Relaxed structures from a DFT study of interstitial Ni in In3AlAs4 (P-43m)

They can include metastable forms and reference structures, such as a clean host or a free molecule. Learned potentials proposed many of the starting structures, and made any amorphous part.

A periodic cell (Al6As24In18Ni, charge +2, atomic moments summing to 1.5 μB), relaxed in r2SCAN+rVV10 with forces of up to 0.19 eV/Å left:
49
Lattice="-5.9727 -5.9727 5.9727 -5.9727 5.9727 5.9727 -5.9727 0 -11.9455" pbc="T T T"
As -7.382 1.427 -7.446
In -8.911 -2.805 -5.997
Al -5.969 0.066 -5.963
In -8.985 2.955 -6.034
As -10.484 -4.59 -4.619
As -13.33 -1.457 -4.573
As -4.538 1.49 -4.553
As -7.346 -1.381 -4.515
As -10.514 1.433 -4.534
In -11.906 -2.95 -2.963
In -8.933 0.047 -2.989
In -2.999 0.02 -3.005
In -11.886 3.071 -3.029
As -13.378 1.404 -1.46
As -10.465 -1.406 -1.434
As -4.529 -1.406 -1.439
As -7.391 1.464 -1.433
As -10.52 4.56 -1.385
In -8.924 -2.949 0.024
Al -11.845 0.045 0.017
Al -5.955 0.013 -0.016
In -8.916 3.011 0.012
Ni -14.419 0.528 0.503
As -13.378 -1.436 1.372
As -7.358 -1.413 1.433
As -1.436 -1.419 1.412
As -4.54 1.446 1.406
As -10.461 1.457 1.445
As -7.393 4.582 1.429
In -2.989 0.022 2.945
In -5.989 2.977 2.948
In -5.959 -3.003 2.976
In -8.903 0.009 2.983
In -11.9 2.997 2.982
In -11.868 -2.96 3.062
In -14.875 0.01 3.134
As -7.4 -4.538 4.519
As -4.557 -1.396 4.51
As -7.385 1.448 4.541
As -4.545 4.52 4.491
As -10.47 -1.371 4.561
As -13.314 1.479 4.578
In -8.956 2.994 5.942
Al -5.993 5.931 5.896
In -8.948 -2.997 5.956
Al -11.915 0.017 5.999
Al -5.973 0.023 5.968
As -10.479 1.448 7.4
In -8.961 -0.051 8.899

A periodic cell (Al12As48In36Ni), relaxed in r2SCAN+rVV10:
97
Lattice="5.9727 11.9455 5.9727 5.9727 5.9727 -11.9455 -5.9727 11.9455 -5.9727" pbc="T T T"
In 3.007 17.911 -14.86
As 4.537 13.364 -13.374
As 1.418 16.472 -13.374
As 4.563 19.355 -13.34
Al -0.005 17.918 -11.956
Al 5.967 11.937 -11.947
In 2.978 14.916 -11.943
Al 5.982 17.915 -11.928
In 2.986 20.904 -11.931
As 4.554 10.502 -10.518
As 1.416 13.371 -10.505
As -1.436 16.494 -10.529
As 4.543 16.478 -10.525
As 1.425 19.336 -10.522
As 4.546 22.459 -10.511
As 7.388 25.293 -10.525
In 6.009 8.947 -8.972
In 2.98 11.927 -8.963
In 8.958 11.957 -8.958
In 5.969 14.922 -8.965
In 0.011 14.969 -8.956
In 2.99 17.911 -8.969
In 5.979 20.902 -8.958
In 2.986 23.89 -8.959
In 5.969 26.867 -8.978
As -1.43 13.343 -7.453
As 4.552 7.403 -7.418
As 1.413 10.519 -7.399
As 7.412 10.51 -7.404
As 4.546 13.357 -7.412
As 1.441 16.493 -7.388
As 7.397 16.481 -7.409
As 4.55 19.337 -7.412
As 1.426 22.453 -7.41
As 7.408 22.46 -7.398
As 4.548 25.317 -7.405
In 2.98 8.957 -5.992
Al 5.974 11.935 -5.98
Al -0.002 11.956 -5.959
In 3.005 14.921 -5.976
In 8.952 14.922 -5.978
In -2.967 15.009 -5.988
Al 0.009 17.933 -5.98
Al 5.978 17.913 -5.979
In 2.992 20.896 -5.989
In 8.966 20.895 -5.976
Al 5.975 23.888 -5.976
In 2.987 26.869 -5.979
Ni -2.361 12.533 -5.401
As 1.413 7.413 -4.553
As -1.44 10.467 -4.578
As 4.545 10.506 -4.559
As -4.54 13.335 -4.587
As 1.449 13.369 -4.55
As 4.555 16.484 -4.552
As 10.512 16.478 -4.558
As 1.437 19.347 -4.554
As 4.55 22.447 -4.564
As 7.397 13.364 -4.549
As -1.411 16.526 -4.54
As 7.402 19.343 -4.55
In 2.978 5.981 -3.004
In 0.008 8.964 -2.957
In 5.969 8.954 -2.997
In 3.001 11.944 -2.997
In -0.016 14.906 -3.016
In 5.98 14.93 -2.989
In 2.98 17.898 -2.998
In 8.966 17.916 -2.997
In -0.005 20.892 -3
In 5.973 20.899 -2.989
In 2.974 23.869 -3.023
As 1.416 4.548 -1.449
As 4.54 7.397 -1.44
As 1.435 10.532 -1.427
As 4.547 13.373 -1.436
As 1.413 16.469 -1.448
As 7.41 16.491 -1.432
As -1.427 19.343 -1.428
As 4.544 19.324 -1.449
As 1.428 22.443 -1.449
In 2.984 8.952 -0.008
Al 5.967 11.935 -0.014
In 2.982 14.93 -0.013
Al -0.005 17.897 -0.012
Al 5.972 17.912 -0.007
In 2.967 20.863 -0.024
Al -0.005 23.865 -0.024
As 1.425 7.396 1.419
As 4.542 10.508 1.417
As 1.437 13.374 1.432
As 7.391 13.363 1.408
As 4.547 16.482 1.42
In 2.987 11.935 2.98
In 5.969 14.914 2.974
In 2.988 17.908 2.977
As 4.542 13.361 4.534

A periodic cell (Al12As48In36Ni, charge +1, atomic moments summing to 0.8 μB), relaxed in r2SCAN+rVV10:
97
Lattice="5.9727 11.9455 5.9727 5.9727 5.9727 -11.9455 -5.9727 11.9455 -5.9727" pbc="T T T"
In 3.005 17.903 -14.789
As 1.398 16.45 -13.355
As 4.577 19.368 -13.33
Al 5.968 11.957 -11.946
In 2.988 14.919 -11.925
Al 0 17.922 -11.942
Al 5.988 17.915 -11.919
In 2.994 20.91 -11.916
As 4.547 10.513 -10.531
As 1.418 13.359 -10.495
As -1.445 16.494 -10.523
As 4.549 16.481 -10.515
As 1.43 19.338 -10.516
As 4.554 22.465 -10.504
As 7.393 25.295 -10.522
In 5.999 8.995 -8.958
In 5.979 14.928 -8.956
In 0.043 14.998 -8.969
In 3 17.92 -8.964
In 0.008 20.903 -8.96
In 5.981 20.902 -8.955
In 2.988 23.89 -8.958
In 5.961 26.858 -8.984
In 2.989 11.931 -8.946
As 4.57 7.395 -7.433
As 1.421 10.498 -7.398
As 7.43 10.522 -7.393
As -1.429 13.335 -7.448
As 4.555 13.361 -7.406
As 1.454 16.499 -7.376
As 7.405 16.485 -7.403
As 4.554 19.341 -7.405
As 1.433 22.458 -7.405
As 7.409 22.463 -7.398
As 4.549 25.314 -7.404
In 3.011 8.956 -5.992
Al 5.98 11.94 -5.971
Al 0.04 11.965 -5.971
In 3.018 14.923 -5.97
In 8.954 14.921 -5.98
In -2.934 15.058 -6.004
Al 0.018 17.941 -5.976
Al 5.979 17.912 -5.978
In 2.993 20.898 -5.989
In 8.959 20.893 -5.978
Al 5.974 23.885 -5.977
In 2.987 26.869 -5.988
Ni -2.484 12.487 -5.434
As 1.432 7.408 -4.565
As -1.462 10.486 -4.562
As 4.556 10.508 -4.551
As -4.542 13.321 -4.575
As 10.512 16.479 -4.554
As 1.446 19.348 -4.55
As 4.553 22.447 -4.562
As 1.449 13.376 -4.543
As 7.406 13.367 -4.546
As -1.39 16.528 -4.523
As 4.559 16.488 -4.546
As 7.403 19.342 -4.55
In 2.983 5.986 -2.989
In 0.055 8.955 -2.956
In 3.013 11.948 -2.994
In 0.01 14.919 -2.993
In 5.983 14.93 -2.991
In 2.987 17.903 -2.997
In 8.961 17.916 -2.999
In -0.01 20.887 -3.01
In 5.969 20.894 -2.995
In 2.964 23.859 -3.038
As 1.426 22.437 -1.455
As 1.4 4.547 -1.449
As -1.438 7.407 -1.443
As 4.548 7.401 -1.434
As 1.446 10.542 -1.424
As 4.554 13.377 -1.432
As 1.431 16.481 -1.434
As 7.41 16.491 -1.433
As -1.421 19.347 -1.426
As 4.551 19.327 -1.443
In 2.992 8.956 -0.004
Al 5.97 11.934 -0.014
In 2.99 14.927 -0.007
Al -0.003 17.899 -0.009
Al 5.975 17.906 -0.006
In 2.961 20.853 -0.034
As 1.429 7.403 1.422
As 4.544 10.515 1.419
As 1.441 13.376 1.436
As 7.395 13.369 1.405
As 4.55 16.483 1.421
In 2.99 5.996 2.99
In 2.988 11.935 2.982
In 5.963 14.905 2.969
In 2.988 17.904 2.976
As 4.543 13.364 4.539
Al 5.954 11.901 5.935

A periodic cell (Al6As24In18Ni, charge +2, atomic moments summing to 1.5 μB), relaxed in r2SCAN+rVV10 with forces of up to 0.22 eV/Å left:
49
Lattice="-5.9727 -5.9727 5.9727 -5.9727 5.9727 5.9727 -5.9727 0 -11.9455" pbc="T T T"
In -8.973 0.021 -8.925
As -10.519 -1.428 -7.391
As -7.405 1.436 -7.38
Al -11.943 -5.942 -5.958
Al -11.932 0.017 -5.984
In -8.938 3.015 -5.981
In -9.022 -2.954 -5.887
Al -6.035 0.038 -5.885
As -10.478 1.426 -4.565
As -10.533 -4.565 -4.475
As -13.325 -1.421 -4.539
As -7.446 -1.409 -4.479
As -4.532 1.432 -4.513
In -11.955 2.973 -3.126
In -11.951 -2.985 -2.949
In -6.03 -2.943 -2.905
In -8.982 0.035 -2.932
In -2.996 0.015 -2.946
As -16.461 -1.378 -1.4
As -10.499 -1.441 -1.41
As -4.539 -1.417 -1.401
As -7.348 1.43 -1.438
As -13.399 1.476 -1.36
As -10.58 4.527 -1.333
Ni -11.45 2.489 -0.477
In -8.961 -2.995 0.031
Al -11.904 -0.046 0.006
Al -5.936 0.024 0.029
In -8.779 2.984 0.038
As -13.353 -1.434 1.448
As -7.375 -1.43 1.412
As -1.453 -1.384 1.434
As -4.519 1.463 1.447
As -10.544 1.488 1.483
As -7.366 4.601 1.479
In -11.895 -2.96 3.004
In -5.975 -2.978 3.007
In -14.903 -0.024 2.989
In -8.857 -0.026 3.013
In -5.923 3.019 3.007
As -10.493 -1.383 4.548
As -7.4 -4.528 4.558
As -13.4 1.408 4.584
As -7.374 1.478 4.551
In -8.942 -2.96 5.979
Al -11.915 0.029 5.989
In -8.953 3 5.977
As -10.5 1.467 7.419
In -8.957 -0.033 8.9

A periodic cell (Al6As24In18Ni, charge +2, atomic moments summing to 1.6 μB), relaxed in r2SCAN+rVV10 with forces of up to 0.30 eV/Å left:
49
Lattice="-5.9727 -5.9727 5.9727 -5.9727 5.9727 5.9727 -5.9727 0 -11.9455" pbc="T T T"
As -7.462 1.416 -7.444
In -9.016 -3.001 -6.015
Al -6.08 -0.02 -6.01
In -9.026 2.953 -6.03
Ni -3.185 0.145 -5.866
As -10.579 -4.531 -4.579
As -7.474 -1.456 -4.563
As -10.554 1.428 -4.564
As -4.627 1.435 -4.52
In -12.009 -2.999 -3.015
In -6.012 -2.971 -3.031
In -9.029 -0.028 -3.028
In -12.031 2.954 -3.044
In -3.011 -0.06 -2.902
In -6.098 3.05 -2.923
As -10.581 -1.444 -1.465
As -7.453 1.372 -1.469
As -4.617 -1.474 -1.406
As -13.405 1.429 -1.436
As -10.511 4.566 -1.414
In -8.977 -2.912 -0.041
Al -11.985 -0.015 -0.028
Al -6.024 -0.007 -0.002
Al -0.041 -0.008 -0.024
In -9.03 2.851 -0.02
As -7.488 4.554 1.343
As -13.416 -1.473 1.359
As -7.429 -1.44 1.433
As -1.474 -1.411 1.418
As -4.603 1.435 1.402
As -10.589 1.377 1.454
In -14.983 -0.024 2.843
In -6.003 -2.999 2.977
In -8.987 -0.023 2.982
In -3.061 -0.011 2.964
In -5.998 2.959 3.001
As -7.435 -4.547 4.529
As -10.526 -1.449 4.537
As -4.594 -1.433 4.526
As -13.443 1.357 4.543
As -7.457 1.425 4.526
As -4.59 4.558 4.508
In -8.988 -3.012 5.969
Al -11.909 -0.008 5.962
Al -6.017 -0.004 5.953
In -8.987 2.959 5.981
As -7.441 -1.439 7.375
As -10.543 1.424 7.41
In -8.975 -0.014 8.932

A periodic cell (Al6As24In18Ni), relaxed in r2SCAN+rVV10:
49
Lattice="-5.9727 -5.9727 5.9727 -5.9727 5.9727 5.9727 -5.9727 0 -11.9455" pbc="T T T"
In -8.956 -0.004 -8.959
As -7.397 1.43 -7.41
In -8.958 -2.992 -5.975
Al -11.934 -0.003 -5.974
Al -5.975 -0.003 -5.975
In -8.958 2.979 -5.978
As -10.518 -4.551 -4.543
As -13.365 -1.437 -4.548
As -7.4 -1.438 -4.543
As -10.516 1.432 -4.537
As -4.543 1.426 -4.546
In -11.938 -2.962 -2.963
In -8.957 -0.003 -2.993
In -2.982 0.001 -2.986
In -11.955 3.009 -3.01
In -5.966 2.965 -2.969
As -10.506 -1.415 -1.416
As -4.536 -1.431 -1.43
As -13.369 1.417 -1.43
As -7.412 1.42 -1.422
As -10.52 4.537 -1.434
In -8.959 -2.991 -0.002
Al -17.893 0.008 -0.009
Ni -14.922 -0.014 0.006
Al -11.96 0.005 0.005
Al -5.97 -0.008 -0.002
In -8.963 2.987 -0.001
As -13.367 -1.426 1.423
As -7.406 -1.429 1.427
As -1.431 -1.414 1.41
As -10.515 1.431 1.429
As -4.529 1.421 1.418
As -7.401 4.549 1.425
In -5.978 -2.985 2.98
In -14.927 -0.002 2.99
In -8.957 0.006 2.982
In -11.936 2.987 2.986
In -5.977 2.967 2.963
As -7.395 -4.544 4.539
As -10.512 -1.424 4.539
As -4.54 -1.439 4.536
As -13.373 1.435 4.537
As -7.396 1.427 4.545
In -8.953 -2.987 5.966
Al -11.943 0.004 5.97
In -8.956 2.982 5.973
As -10.514 1.433 7.405
In -8.954 -0.002 8.948
As -10.514 -1.422 10.515

A periodic cell (Al6As24In18Ni, charge +2, net moment 2 μB), relaxed in HSE06:
49
Lattice="-5.9727 -5.9727 5.9727 -5.9727 5.9727 5.9727 -5.9727 0 -11.9455" pbc="T T T"
In -8.956 -0.016 -8.96
As -7.399 1.411 -7.417
In -9.064 -3.028 -5.98
Al -5.956 0.054 -5.967
In -8.929 2.965 -5.989
As -10.473 1.398 -4.57
As -10.538 -4.582 -4.501
As -13.353 -1.428 -4.536
As -7.415 -1.45 -4.526
As -4.51 1.414 -4.524
In -11.937 2.968 -3.106
In -11.956 -2.993 -2.979
In -2.962 -0.015 -2.976
In -9.006 0.02 -2.92
As -7.342 1.395 -1.461
As -10.503 -1.481 -1.422
As -16.454 -1.426 -1.404
As -4.512 -1.432 -1.419
As -13.324 1.448 -1.401
As -10.501 4.493 -1.409
In -8.946 -3.009 0.017
Al -11.929 -0.081 0.008
Al -5.936 -0.008 0.015
In -8.796 2.961 0.013
Ni -11.953 3.054 0.039
As -13.358 -1.481 1.436
As -7.395 -1.433 1.409
As -1.437 -1.423 1.415
As -10.516 1.447 1.399
As -4.513 1.43 1.432
As -7.351 4.549 1.462
In -14.876 -0.008 2.943
In -11.897 -2.994 2.983
In -5.984 -2.99 2.982
In -8.878 -0.045 3.039
In -5.916 2.986 2.991
In -11.925 2.953 3.091
As -7.393 -4.542 4.54
As -10.499 -1.428 4.541
As -4.551 -1.435 4.525
As -7.368 1.452 4.54
As -13.39 1.386 4.569
In -8.937 -2.992 5.974
Al -11.912 -0.007 5.985
Al -5.966 -0.01 5.964
In -8.939 2.973 5.966
Al -5.974 5.969 5.962
As -10.505 1.456 7.402
In -9.001 -0.041 8.908

A periodic cell (Al6As24In18Ni, charge +1, net moment 1 μB), relaxed in HSE06 with forces of up to 0.12 eV/Å left:
49
Lattice="-5.9727 -5.9727 5.9727 -5.9727 5.9727 5.9727 -5.9727 0 -11.9455" pbc="T T T"
As -7.384 1.435 -7.439
In -8.933 -2.813 -6.031
Al -5.967 0.055 -5.962
In -8.962 2.97 -6.017
As -10.492 -4.544 -4.584
As -13.337 -1.444 -4.56
As -7.361 -1.391 -4.529
As -10.495 1.434 -4.548
As -4.525 1.475 -4.546
In -11.911 -2.958 -2.969
In -8.929 0.033 -2.99
In -2.985 0.015 -3.001
In -11.88 3.045 -3.029
As -13.367 1.451 -1.477
As -10.47 -1.409 -1.443
As -4.529 -1.415 -1.446
As -7.389 1.458 -1.434
As -10.522 4.545 -1.385
In -8.932 -2.952 0.012
Al -11.889 0.011 0.001
Al -5.952 0.014 -0.013
In -8.93 2.996 0.014
Ni -14.409 0.569 0.543
As -13.35 -1.466 1.409
As -7.37 -1.413 1.43
As -10.485 1.439 1.431
As -4.531 1.452 1.407
As -7.393 4.566 1.427
In -2.975 0.023 2.942
In -5.96 -2.996 2.972
In -8.919 0.014 2.978
In -11.916 2.99 2.975
In -5.97 2.99 2.961
In -11.867 -2.972 3.051
In -14.88 -0.035 3.114
As -7.397 -4.535 4.522
As -4.564 -1.376 4.49
As -7.389 1.453 4.532
As -10.473 -1.381 4.557
As -13.338 1.466 4.564
In -8.951 2.998 5.95
In -8.938 -2.984 5.959
Al -11.924 0.022 5.99
Al -5.973 0.025 5.966
As -10.484 1.447 7.398
As -7.395 4.549 7.384
In -8.946 -0.021 8.916
As -10.503 -1.433 10.482
Al -11.945 -0.008 11.902

A periodic cell (Al6As24In18Ni), relaxed in HSE06:
49
Lattice="-5.9727 -5.9727 5.9727 -5.9727 5.9727 5.9727 -5.9727 0 -11.9455" pbc="T T T"
As -7.39 1.431 -7.427
In -8.938 -2.903 -5.983
Al -11.947 0.001 -5.963
Al -5.971 0.034 -5.961
In -8.97 2.956 -5.99
As -10.498 -4.573 -4.574
As -13.354 -1.46 -4.55
As -7.389 -1.391 -4.525
As -10.525 1.433 -4.526
As -4.549 1.466 -4.528
In -11.892 -2.988 -2.989
In -8.961 0.018 -2.971
In -3.008 -0.001 -2.992
In -11.935 3.034 -2.987
As -13.367 1.416 -1.47
As -10.504 -1.42 -1.418
As -4.554 -1.44 -1.441
As -7.397 1.443 -1.425
As -10.513 4.545 -1.397
In -8.952 -2.967 0.019
Al -11.937 0.018 0.015
Al -5.967 -0.002 -0.002
In -8.944 2.983 0.017
Ni -14.287 0.613 0.597
As -13.382 -1.465 1.411
As -7.386 -1.426 1.446
As -1.438 -1.427 1.413
As -10.49 1.427 1.442
As -4.542 1.433 1.424
As -7.405 4.552 1.437
In -11.927 -2.95 3.03
In -5.964 -2.998 2.991
In -8.935 0.007 2.998
In -2.98 0.005 2.971
In -11.957 2.968 2.967
In -5.974 2.986 2.979
In -14.912 -0.006 3.065
As -7.409 -4.552 4.524
As -4.543 -1.415 4.53
As -4.536 4.53 4.528
As -10.493 -1.405 4.566
As -13.361 1.449 4.578
As -7.394 1.438 4.55
In -8.948 -3.002 5.968
Al -11.936 0.014 5.997
In -8.966 2.986 5.964
Al -5.972 5.965 5.951
As -10.498 1.431 7.413
In -8.945 -0.027 8.939

A periodic cell (Al6As24In18Ni, charge +4), relaxed in HSE06 with forces of up to 0.12 eV/Å left:
49
Lattice="-5.9727 -5.9727 5.9727 -5.9727 5.9727 5.9727 -5.9727 0 -11.9455" pbc="T T T"
As -7.398 1.37 -7.424
In -9.065 -3.037 -5.965
Al -11.889 -0.005 -5.975
In -8.901 2.939 -6.015
Al -5.993 0.027 -5.937
As -10.44 1.405 -4.582
As -10.562 -4.612 -4.501
As -13.298 -1.437 -4.538
As -4.517 1.375 -4.522
As -7.513 -1.415 -4.441
In -11.931 2.996 -3.222
In -11.958 -3.031 -2.959
In -2.978 -0.024 -2.961
In -5.992 -3.026 -2.878
In -9.032 0.07 -2.868
As -7.318 1.4 -1.454
As -10.485 -1.519 -1.446
As -4.532 -1.452 -1.429
As -16.438 -1.423 -1.374
As -10.601 4.364 -1.306
As -13.07 1.657 -1.231
In -8.983 -3.039 0.028
Al -11.897 -0.172 -0.018
Al -5.921 0 0.007
In -8.691 2.991 0.029
Ni -12.07 3.278 0.16
As -10.687 1.65 1.164
As -13.335 -1.523 1.427
As -7.395 -1.448 1.362
As -1.461 -1.391 1.383
As -4.508 1.426 1.433
As -7.322 4.58 1.498
In -14.816 0.01 2.86
In -11.874 -3.027 2.981
In -5.999 -2.99 2.982
In -2.999 -0.025 2.985
In -5.887 2.986 2.99
In -8.687 -0.201 3.205
As -7.411 -4.534 4.526
As -4.546 -1.46 4.525
As -10.524 -1.422 4.538
As -13.43 1.359 4.579
As -7.318 1.481 4.58
Al -5.997 -5.964 5.932
In -8.938 2.991 5.947
In -8.936 -2.991 5.98
Al -11.922 0.004 5.981
As -10.53 1.497 7.359
In -9.167 -0.201 8.718

A periodic cell (Al6As24In18Ni, charge +4), relaxed in HSE06 with forces of up to 0.23 eV/Å left:
49
Lattice="-5.9727 -5.9727 5.9727 -5.9727 5.9727 5.9727 -5.9727 0 -11.9455" pbc="T T T"
In -8.94 -0.004 -8.963
As -10.506 -1.425 -7.407
As -7.387 1.409 -7.413
In -9.065 -3.074 -6.001
Al -11.934 0 -5.978
Al -5.928 0.033 -5.994
In -8.924 2.946 -5.986
As -10.466 1.4 -4.567
As -10.527 -4.585 -4.497
As -13.343 -1.412 -4.528
As -7.399 -1.432 -4.532
As -4.516 1.416 -4.537
As -13.362 4.548 -4.544
In -11.921 2.946 -3.079
In -11.953 -3.013 -2.985
In -2.966 -0.002 -2.983
In -8.998 0.004 -2.928
As -7.345 1.4 -1.467
As -10.5 -1.478 -1.43
As -16.45 -1.424 -1.392
As -4.52 -1.422 -1.428
As -13.277 1.445 -1.382
As -10.501 4.491 -1.407
In -8.946 -3.022 0.014
Al -11.922 -0.111 0.015
Al -5.943 0 0.008
In -8.818 2.943 0.005
Ni -12.026 3.059 0.116
As -13.362 -1.48 1.437
As -7.405 -1.417 1.4
As -10.523 1.45 1.373
As -4.513 1.431 1.426
As -7.363 4.548 1.447
In -11.9 -3.009 2.982
In -5.989 -2.966 2.989
In -14.884 -0.038 2.955
In -8.894 -0.014 3.019
In -5.915 2.997 2.991
In -11.905 2.906 3.106
As -7.395 -4.539 4.545
As -10.516 -1.407 4.532
As -7.368 1.454 4.54
As -13.402 1.388 4.562
In -8.944 -2.962 5.967
Al -11.923 0.006 5.982
In -8.935 2.987 5.966
As -10.518 1.467 7.397
In -9.018 -0.034 8.905
Al -11.942 0.001 11.941

A periodic cell (Al6As24In18Ni, charge -2), relaxed in HSE06:
49
Lattice="-5.9727 -5.9727 5.9727 -5.9727 5.9727 5.9727 -5.9727 0 -11.9455" pbc="T T T"
As -7.381 1.468 -7.495
As -10.498 4.518 -7.397
Al -11.948 0.013 -5.96
Al -5.953 0.139 -5.981
In -8.953 2.916 -5.973
In -8.864 -2.817 -5.928
As -10.47 -4.618 -4.624
As -13.338 -1.47 -4.565
As -7.346 -1.201 -4.511
As -10.549 1.436 -4.507
In -11.82 -3.009 -3.049
In -14.892 -0.049 -2.996
In -11.99 3.002 -2.97
In -3.123 -0.073 -2.905
In -8.957 0.08 -2.918
As -4.795 -1.609 -1.623
As -13.39 1.394 -1.454
As -10.516 -1.405 -1.409
As -7.346 1.475 -1.4
As -10.553 4.54 -1.382
Al -5.87 -0.039 -0.058
In -8.911 -2.906 0.042
In -8.887 3.038 0.016
Al -11.905 0.101 0.103
Ni -14.051 0.886 0.872
As -10.463 -4.473 1.438
As -13.433 -1.45 1.402
As -10.294 1.411 1.448
As -4.532 1.446 1.422
As -7.309 -1.4 1.465
As -7.404 4.582 1.509
In -12.586 2.341 2.34
In -5.943 -3.034 2.988
In -11.946 -2.944 2.968
In -2.985 -0.006 2.962
In -5.972 2.979 2.997
In -14.893 0.022 3.15
In -8.853 -0.013 3.056
As -7.428 -4.584 4.505
As -4.551 -1.419 4.538
As -10.504 -1.406 4.563
As -7.397 1.484 4.611
As -13.328 1.432 4.729
In -8.938 -2.999 5.947
In -9.084 3.094 5.88
Al -5.999 5.951 5.96
Al -11.907 -0.002 6.076
As -10.437 1.428 7.419
As -7.442 4.516 7.369

A periodic cell (Al6As24In18Ni, charge -1, net moment 1 μB), relaxed in HSE06:
49
Lattice="-5.9727 -5.9727 5.9727 -5.9727 5.9727 5.9727 -5.9727 0 -11.9455" pbc="T T T"
As -7.386 1.464 -7.455
As -10.509 4.525 -7.407
In -8.936 -2.815 -5.981
Al -11.948 0.025 -5.955
Al -5.952 0.103 -5.973
In -8.95 2.971 -5.972
As -10.447 -4.586 -4.586
As -13.347 -1.445 -4.547
As -7.39 -1.266 -4.541
As -10.523 1.449 -4.516
As -4.504 1.478 -4.52
In -11.862 -3.005 -3.037
In -14.9 -0.024 -2.971
In -11.979 3.01 -2.989
In -3.104 -0.074 -2.897
In -8.955 0.066 -2.929
As -4.78 -1.613 -1.621
As -10.498 -1.436 -1.437
As -13.367 1.419 -1.424
As -7.356 1.463 -1.406
As -10.557 4.521 -1.378
Al -5.885 -0.049 -0.063
In -8.928 -2.929 0.045
Al -11.872 0.037 0.036
In -8.889 3.032 0.018
Ni -14.028 0.893 0.868
As -13.388 -1.422 1.421
As -1.459 -1.434 1.4
As -10.329 1.375 1.408
As -4.535 1.434 1.415
As -7.339 -1.403 1.45
As -7.403 4.584 1.499
In -12.469 2.44 2.44
In -5.975 -3.036 2.974
In -11.928 -2.948 2.994
In -2.981 0.009 2.969
In -5.974 2.971 2.983
In -14.918 -0.013 3.149
In -8.869 -0.011 3.057
As -7.423 -4.578 4.525
As -4.585 -1.402 4.506
As -10.493 -1.411 4.571
As -7.4 1.485 4.603
As -13.355 1.414 4.692
In -9.068 3.091 5.888
In -8.934 -2.996 5.969
Al -5.969 5.966 5.967
Al -11.899 -0.003 6.06
As -10.443 1.439 7.421

A periodic cell (Al6As24In18Ni, charge +2, net moment 2 μB), relaxed in DD-RSH-CAM with forces of up to 0.11 eV/Å left:
49
Lattice="-5.9727 -5.9727 5.9727 -5.9727 5.9727 5.9727 -5.9727 0 -11.9455" pbc="T T T"
In -8.95 -0.015 -8.959
As -7.398 1.419 -7.417
As -10.502 4.538 -7.377
In -9.075 -2.994 -5.971
Al -5.962 0.077 -5.961
In -8.936 2.972 -5.992
As -7.387 -1.445 -4.55
As -10.467 1.385 -4.577
As -10.545 -4.576 -4.518
As -13.358 -1.431 -4.542
As -4.508 1.42 -4.523
In -11.931 2.961 -3.111
In -11.958 -2.99 -2.984
In -2.961 -0.015 -2.978
In -5.96 -2.99 -2.863
In -8.992 0.013 -2.926
As -7.335 1.388 -1.458
As -10.504 -1.475 -1.426
As -4.506 -1.419 -1.402
As -13.374 1.409 -1.429
As -10.475 4.548 -1.434
In -8.948 -2.998 0.022
Al -11.932 -0.083 0.008
Al -5.937 -0.007 0.026
Ni -11.895 2.987 -0.033
In -8.802 2.951 0.015
As -13.358 -1.477 1.436
As -7.393 -1.428 1.417
As -1.431 -1.422 1.413
As -10.499 1.409 1.444
As -4.516 1.425 1.437
As -7.355 4.547 1.458
In -14.853 0.038 2.925
In -11.896 -2.99 2.99
In -5.987 -2.994 2.986
In -5.929 2.975 2.994
In -8.882 -0.055 3.056
As -7.395 -4.547 4.545
As -4.562 -1.421 4.52
As -10.504 -1.434 4.557
As -13.377 1.397 4.584
As -7.37 1.448 4.553
In -8.942 -2.999 5.979
Al -11.913 -0.011 5.989
Al -5.974 -0.012 5.968
In -8.944 2.969 5.977
Al -5.976 5.966 5.958
As -10.517 1.448 7.404
In -9.015 -0.058 8.906

A periodic cell (Al6As24In18Ni), relaxed in DD-RSH-CAM:
49
Lattice="-5.9727 -5.9727 5.9727 -5.9727 5.9727 5.9727 -5.9727 0 -11.9455" pbc="T T T"
As -7.387 1.429 -7.423
In -8.941 -2.903 -5.988
Al -11.948 0.003 -5.963
Al -5.973 0.033 -5.96
In -8.967 2.956 -5.987
As -10.495 -4.572 -4.575
As -13.352 -1.456 -4.552
As -7.388 -1.392 -4.528
As -10.526 1.43 -4.531
As -4.551 1.461 -4.531
In -11.893 -2.992 -2.992
In -8.961 0.017 -2.971
In -3.007 -0.001 -2.993
In -11.937 3.03 -2.989
As -13.365 1.42 -1.467
As -10.508 -1.419 -1.418
As -4.555 -1.436 -1.436
As -7.393 1.439 -1.422
As -10.52 4.545 -1.393
In -8.953 -2.968 0.018
Al -11.938 0.016 0.013
Al -5.967 -0.002 -0.001
In -8.946 2.982 0.016
Ni -14.28 0.619 0.603
As -13.377 -1.462 1.414
As -7.384 -1.425 1.444
As -1.433 -1.423 1.41
As -10.496 1.423 1.439
As -4.545 1.431 1.421
As -7.402 4.554 1.433
In -11.929 -2.953 3.027
In -5.964 -2.998 2.992
In -8.937 0.006 2.998
In -2.979 0.006 2.97
In -11.954 2.971 2.969
In -5.972 2.988 2.98
In -14.915 -0.011 3.063
As -7.406 -4.555 4.527
As -4.549 -1.409 4.53
As -4.537 4.536 4.534
As -10.498 -1.404 4.568
As -13.36 1.445 4.577
As -7.391 1.437 4.552
In -8.947 -3.001 5.969
Al -11.937 0.013 5.995
In -8.965 2.987 5.965
As -10.501 1.428 7.41
In -8.944 -0.024 8.939
Al -11.942 -0.004 11.927
